BiOI(001) [P4/nmm] on a BaWO4(001) [I41/a] substrate was studied in r2SCAN+rVV10 with HSE06 band edges, where its valence-band edge of BiOI above that of BaWO4 equals 0.931 eV and its conduction-band edge of BiOI above that of BaWO4 equals -3.27 eV.

GaP(110) [F-43m] on a CaGeN2(110) [I-42d] substrate, coincidence cell 2 was studied in r2SCAN+rVV10 with HSE06 band edges, where its valence-band edge of GaP above that of CaGeN2 equals 0.869 eV and its conduction-band edge of GaP above that of CaGeN2 equals -0.928 eV.

Within r2SCAN+rVV10 with HSE06 band edges, ZnWO4(111) [P2/c] on an InTaO4(11-1) [P2/c] substrate is found to have a valence-band edge of ZnWO4 above that of InTaO4 of 0.156 eV and a conduction-band edge of ZnWO4 above that of InTaO4 of -0.855 eV.

CaS(100) [Fm-3m] on a Ba3V2O8(01-12) [R-3m] substrate was studied in r2SCAN+rVV10 with HSE06 band edges, where its valence-band edge of CaS above that of Ba3V2O8 equals 2.57 eV and its conduction-band edge of CaS above that of Ba3V2O8 equals 0.622 eV.

Within r2SCAN+rVV10 with HSE06 band edges, P63/mmc MgMoN2(0001) on P43212 ZnP2(001) is found to have a valence-band edge of MgMoN2 above that of ZnP2 of 1.73 eV and a conduction-band edge of MgMoN2 above that of ZnP2 of 0.886 eV.

Within r2SCAN+rVV10 with HSE06 band edges, La2Zr2O7(110) [Fd-3m] on a Ba2TiO4(10-1) [P21/c] substrate is found to have a valence-band edge of La2Zr2O7 above that of Ba2TiO4 of 0.219 eV and a conduction-band edge of La2Zr2O7 above that of Ba2TiO4 of 0.000943 eV.

P42/mnm SnO2(110) on Pmmn CrSBr(001) was studied in r2SCAN+rVV10 with HSE06 band edges, where its valence-band edge of SnO2 above that of CrSBr equals -2.08 eV and its conduction-band edge of SnO2 above that of CrSBr equals -0.963 eV.

BaHCl(001) [P4/nmm] on a KCl(100) [Fm-3m] substrate, coincidence cell 2 was studied in r2SCAN+rVV10 with HSE06 band edges, where its valence-band edge of BaHCl above that of KCl equals 1.41 eV and its conduction-band edge of BaHCl above that of KCl equals -0.755 eV.

NaF(100) [Fm-3m] on a SrMg2As2(0001) [P-3m1] substrate was studied in r2SCAN+rVV10 with HSE06 band edges, where its valence-band edge of NaF above that of SrMg2As2 equals -5.90 eV and its conduction-band edge of NaF above that of SrMg2As2 equals 1.08 eV.

Within r2SCAN+rVV10 with HSE06 band edges, BN(0001) [P63/mmc] on a MgTe(10-10) [P63mc] substrate is found to have a valence-band edge of BN above that of MgTe of -1.27 eV and a conduction-band edge of BN above that of MgTe of 1.13 eV.

Within r2SCAN+rVV10 with HSE06 band edges, Fm-3m NaF(100) on I4/mmm SrO2(001) is found to have a valence-band edge of NaF above that of SrO2 of -2.78 eV and a conduction-band edge of NaF above that of SrO2 of 1.35 eV.

Within r2SCAN+rVV10 with HSE06 band edges, Fm-3m NaBr(110) on Fddd Sc2Te3(001) is found to have a valence-band edge of NaBr above that of Sc2Te3 of -3.56 eV and a conduction-band edge of NaBr above that of Sc2Te3 of 1.45 eV.